Computed values

According to HSE06-D3(BJ)//r2SCAN+rVV10 with a ωB97M-V cluster correction, the reaction Si-H* + Ta(NMe2)5 → Si-Ta(NMe2)4* + HNMe2 (ligand exchange on a hydrogen-ended surface) on Si(111), with one H on each top Si atom (1.15 nm² cell) (remark: not checked against measurements) has an adsorption energy before reaction (negative if bound) of -0.73 eV, a reaction energy (from the separated reactants to the separated products) of 0.49 eV, a reaction energy (from the separated reactants to the adsorbed products, before desorption) of 0.01 eV and a desorption energy of the gaseous product of 0.48 eV.
At the r2SCAN+rVV10 level, the reaction Sb(CH3)3(g) → Sb(CH3)2* + CH3* (dissociative adsorption) at the two atoms of one dimer (bare Ge and bare Ge) on otherwise H-terminated Ge(001)-(2×1) (slab model with a 2.56 nm² lateral cell) (remark: not checked against measurements) shows an adsorption energy before reaction (negative if bound) of -1.43 eV and a reaction energy (from the separated reactants to the product, at the best site found) of -2.38 eV.
According to RPBE//r2SCAN+rVV10, the etch step (*O)SiF3 + H(g) → *O• + SiHF3(g) (H• breaking the last Si-O back bond, from the Si side; once the site has reacted with 1 HF) on α-quartz SiO2(0001) surface with 9.7 geminal OH groups per nm² (simulation box with 1.44 nm² in-plane area) (remark: not checked against measurements) has an adsorption energy before reaction (negative if bound) of 0.08 eV, a reaction energy (from the separated reactants to the separated products) of 0.72 eV, a reaction energy (from the separated reactants to the adsorbed products, before desorption) of 0.95 eV and a desorption energy of the gaseous product of -0.23 eV.